Computed values

a-SiO2 (4.1 OH/nm²), dicarbonyl(cyclopentadienyl)(ethyl)ruthenium adsorbed on a full inhibitor layer of (dimethylamino)trimethylsilane (bound by SiMe3(NMe2) + H* → SiC3H9* + C2H7N; 2.8 per nm²), lateral cell area: 1.45 nm²
functional: optB88-vdW//r2SCAN+rVV10
remark: not checked against measurements; one patch of a glass that a learned potential made; the slab has a lower form
molecular adsorption energy (negative if bound): -0.84 eV